compound & symmetry & case & theory & remark & result \\
\hline
LiLuTe2 & R-3m & - & GGA-PBEsol & - & hole effective mass mh* harmonically averaged over directions 0.329 mₑ; VRH shear modulus G 23.98 GPa; E_VRH 59.20 GPa; c11 78.75 GPa; c12 20.34 GPa \\
honeycomb lithium iridate & - & (010)-oriented surface, 8.4 Å film & GGA-PBEsol & - & electron affinity 5.13 eV \\
InAlTe3 & P2_1/c & (010)-oriented surface, 16.2 Å film & GGA-PBEsol & - & surface energy σ 0.21 J m⁻² \\
barium orthothiosilicate & P2_1/m & neutral silicon vacancy defect, 28-atom cell & BEEF-vdW & - & calculated width of the largest electronic gap close to EF 1.766 eV; calculated energy of the lowest unoccupied state relative to the highest occupied state 1.766 eV \\
PrAgSb2 & P4/nmm & - & GGA-PBEsol & doubtful & density of states within about 0.2 eV of the Fermi energy 2.099 states/eV per atom \\
ordered AlP0.8Sb0.2 & Imm2 & - & r²SCAN & - & K0 82 GPa \\
CdSn3Se4 & P4/mmm & germanium at the tin position (site 2 of 2), 1 in 12 & AM05 & doubtful: it includes the strain energy of another functional's geometry & ΔE_sub 0.83 eV \\
ilmenite-type calcium metastannate & - & bismuth at the calcium position, 1 in 8 & GGA-PBEsol & - & ΔE_sub 5.97 eV \\